Calculated properties

Within RPBE//rev-vdW-DF2, the loss of one H atom from adsorbed CHCHCHCHCCHC to the Ni(111) surface, leaving CCHCHCHCCHC* and H* is found to have an activation energy (E_a) relative to the adsorbed reactant state of 0.53 eV. the phosphorus–cesium neutral-atom pair in isolation (b = 0 trajectory on the lowest electronic state found, as a function of relative translational energy) was studied in scalar-relativistic CCSD(T) (remark: not checked against measurements), where its turning-point distance for a collision energy of 1000 eV equals 0.578 Å. a shorted FeCAP made of (001)-oriented Pca21 Hf0.5Zr0.5O2 and Mo(110) electrodes (8 cation planes thick, ordered alloy, bcc Mo strained to fit the film, abrupt single-domain model, polarization counted from cubic fluorite, with Nb in place of all the outermost cations and 1/2 O added for each outermost cation at its top interface, polarized away from the top interface) was studied in RPBE on r2SCAN+rVV10 geometries (remark: not checked against measurements), where its electric field across the film thickness (negative when opposing the polarisation) equals -3.3 MV/cm. SnO2 (space group P42/mnm) with 1.56% of the O atoms replaced by F (8.6×10²⁰ cm⁻³) (periodically repeated neutral dopants, lattice constants fixed at the undoped r2SCAN values, no SOC) was studied in LAK on r2SCAN geometries (remark: not checked against measurements), where its electron Fermi energy referenced to the conduction band edge equals 1.063 eV.